{"compound": "K2S3 (100) on La2SiO5 (10-1)", "method": "r2SCAN+rVV10", "ideal work of separation [J m⁻²]": 0.708, "shortest interatomic distance across the interface [Å]": 2.61, "potential step due to the interface dipole [eV]": 0.401}
{"compound": "Fm-3m Cu(111) on I-42d CuAlS2(101), fit 2", "method": "r2SCAN+rVV10", "remark": "this method failed a lab check: work of separation", "ideal work of separation [J m⁻²]": 1.28}
{"compound": "OsSi (100) on HgCdTe2 (001) [zincblende (100)]", "method": "r2SCAN+rVV10", "ideal work of separation [J m⁻²]": 1.47, "shortest interatomic distance across the interface [Å]": 2.65, "potential step due to the interface dipole [eV]": 0.301}
{"compound": "Fm-3m Cu(111) on P63/mmc Nb2GaC(0001)", "method": "r2SCAN+rVV10", "ideal work of separation [J m⁻²]": 4.28, "shortest interatomic distance across the interface [Å]": 2.48, "contact potential difference Φ(Cu) − Φ(Nb2GaC) [eV]": 0.0138}